r2SCAN + spin-orbit coupling predicts that HgMnBr4 [R-3m] has a mL(Mn) with spins along the c direction of 0.012 μ_B and a μ_orb of Mn (spins ∥ a) of 0.012 μ_B.
r2SCAN + spin-orbit coupling predicts that Cs3Mo2I9 [P6_3/mmc] has a mL(Mo) with spins along the c direction of 0.052 μ_B and a μ_orb of Mo (spins ∥ a) of 0.044 μ_B.
r2SCAN + spin-orbit coupling gives TaFe4B2 [Cmmm] a μ_orb of B (spins ∥ a) of -0.003 μ_B, a mL(Ta) with spins along the c direction of 0.002 μ_B and a mL(B) with spins along the c direction of -0.003 μ_B.
r2SCAN + spin-orbit coupling gives YCrF6 [C2/m] an orbital moment of Cr with magnetisation in the [1 0 −0.70] direction of -0.025 μ_B.
r2SCAN + spin-orbit coupling predicts that MnNi6Zn2 [Fmmm] has a mL(Mn) with spins along the c direction of 0.018 μ_B and a μ_orb of Mn (spins ∥ a) of 0.019 μ_B.
r2SCAN + spin-orbit coupling predicts that Mn2IrSi [I-4m2] has a μ_orb of Ir (spins ∥ b) of 0.028 μ_B, a μ_orb of Si (spins ∥ b) of -0.001 μ_B and an orbital moment of Si with magnetisation in the [1 0 0.35] direction of -0.002 μ_B.
r2SCAN + spin-orbit coupling predicts that WMn2Ni9 [P4/mmm] has a mL(Mn) with spins along the c direction of 0.016 μ_B and a μ_orb of Mn (spins ∥ a) of 0.015 μ_B.
r2SCAN + spin-orbit coupling gives V4Fe [C2/m] a μ_orb of Fe (spins ∥ [201]) of 0.040 μ_B and a μ_orb of Fe (spins ∥ b) of 0.039 μ_B.